First-principles data

r2SCAN predicts that CeHf3O8 in P1 (evaluated at temperature T = 600 K) has a cubic forces at classical thermal displacements percent of harmonic of 18, a four phonon percent of heat carrying phonons scattering of 10 and a tunnelling percent of conductivity of 27.

r2SCAN+rVV10 predicts that Br6Na3Sm in R-3 (evaluated at temperature T = 300 K) has a cubic forces at classical thermal displacements percent of harmonic of 29, a four phonon percent of heat carrying phonons scattering of 19 and a tunnelling percent of conductivity of 28.

r2SCAN+rVV10 predicts that K2NiVS4 in Fddd (at 300 K) has a cubic forces at classical thermal displacements percent of harmonic of 20, a four phonon percent of heat carrying phonons scattering of 15 and a tunnelling percent of conductivity of 20.

r2SCAN predicts that AgGaGeS4 in I-4 (at 600 K) has a cubic forces at classical thermal displacements percent of harmonic of 26, a four phonon percent of heat carrying phonons scattering of 27 and a tunnelling percent of conductivity of 12.

r2SCAN+rVV10 gives AgMn2GeTe4 in I-42m (at 300 K) a cubic forces at classical thermal displacements percent of harmonic of 25, a four phonon percent of heat carrying phonons scattering of 28 and a tunnelling percent of conductivity of 5.

r2SCAN+rVV10 gives MnPtSe4 in C2/m (at 600 K) a cubic forces at classical thermal displacements percent of harmonic of 24, a four phonon percent of heat carrying phonons scattering of 10 and a tunnelling percent of conductivity of 1.

r2SCAN+rVV10 predicts that CdCsNdTe3 in Cmcm (evaluated at temperature T = 300 K) has a cubic forces at classical thermal displacements percent of harmonic of 23, a four phonon percent of heat carrying phonons scattering of 13 and a tunnelling percent of conductivity of 8.

r2SCAN predicts that Lu2O4Sr in Pnma (evaluated at temperature T = 300 K) has a cubic forces at classical thermal displacements percent of harmonic of 15, a four phonon percent of heat carrying phonons scattering of 5 and a tunnelling percent of conductivity of 6.

r2SCAN gives Li2Mg2O11Si4 in P-1 (evaluated at temperature T = 300 K) a cubic forces at classical thermal displacements percent of harmonic of 13, a four phonon percent of heat carrying phonons scattering of 18 and a tunnelling percent of conductivity of 41.

r2SCAN+U predicts that CrCuMn2O6 in P1 (evaluated at temperature T = 300 K) has a cubic forces at classical thermal displacements percent of harmonic of 14, a four phonon percent of heat carrying phonons scattering of 4 and a tunnelling percent of conductivity of 2.

r2SCAN predicts that α-AlLiO2 (evaluated at temperature T = 600 K) has a cubic forces at classical thermal displacements percent of harmonic of 18, a four phonon percent of heat carrying phonons scattering of 24 and a tunnelling percent of conductivity of 7.

r2SCAN predicts that Ce3CuSiS7 in P63 (at 600 K) has a cubic forces at classical thermal displacements percent of harmonic of 25, a four phonon percent of heat carrying phonons scattering of 8 and a tunnelling percent of conductivity of 18.

r2SCAN+rVV10 gives Cd2SSe in P-4m2 (evaluated at temperature T = 300 K) a cubic forces at classical thermal displacements percent of harmonic of 24, a four phonon percent of heat carrying phonons scattering of 41 and a tunnelling percent of conductivity of 1.

r2SCAN+rVV10 predicts that MnMoSe4 in P-6m2 (at 300 K) has a cubic forces at classical thermal displacements percent of harmonic of 14, a four phonon percent of heat carrying phonons scattering of 4 and a tunnelling percent of conductivity of 0.00.

r2SCAN gives SrCaIn4O8 in R3m (at 600 K) a cubic forces at classical thermal displacements percent of harmonic of 26, a four phonon percent of heat carrying phonons scattering of 9 and a tunnelling percent of conductivity of 16.

r2SCAN gives β-BiNbO4 (evaluated at temperature T = 300 K) a cubic forces at classical thermal displacements percent of harmonic of 14, a four phonon percent of heat carrying phonons scattering of 11 and a tunnelling percent of conductivity of 32.

r2SCAN predicts that As2O7SrZn in P21/c (evaluated at temperature T = 300 K) has a cubic forces at classical thermal displacements percent of harmonic of 16, a four phonon percent of heat carrying phonons scattering of 8 and a tunnelling percent of conductivity of 19.

r2SCAN predicts that Ba2IrO6Zn in Fm-3m (evaluated at temperature T = 600 K) has a cubic forces at classical thermal displacements percent of harmonic of 26, a four phonon percent of heat carrying phonons scattering of 19 and a tunnelling percent of conductivity of 18.

r2SCAN+rVV10 gives O3PdSe in C2/m (evaluated at temperature T = 300 K) a cubic forces at classical thermal displacements percent of harmonic of 15, a four phonon percent of heat carrying phonons scattering of 18 and a tunnelling percent of conductivity of 5.

r2SCAN gives F6PtRh in P-1 (evaluated at temperature T = 300 K) a cubic forces at classical thermal displacements percent of harmonic of 19, a four phonon percent of heat carrying phonons scattering of 10 and a tunnelling percent of conductivity of 3.

r2SCAN+rVV10 gives InPS2Se2 in P1 (evaluated at temperature T = 300 K) a cubic forces at classical thermal displacements percent of harmonic of 17, a four phonon percent of heat carrying phonons scattering of 13 and a tunnelling percent of conductivity of 1.

r2SCAN+rVV10 gives CuAlSnSe4 in I-4 (at 600 K) a cubic forces at classical thermal displacements percent of harmonic of 27, a four phonon percent of heat carrying phonons scattering of 19 and a tunnelling percent of conductivity of 4.

r2SCAN gives Mn5Si3-type Si3Y5 (evaluated at temperature T = 600 K) a cubic forces at classical thermal displacements percent of harmonic of 21, a four phonon percent of heat carrying phonons scattering of 14 and a tunnelling percent of conductivity of 10.

r2SCAN gives Ca2F2O2 in C2/m (evaluated at temperature T = 300 K) a cubic forces at classical thermal displacements percent of harmonic of 22, a four phonon percent of heat carrying phonons scattering of 10 and a tunnelling percent of conductivity of 4.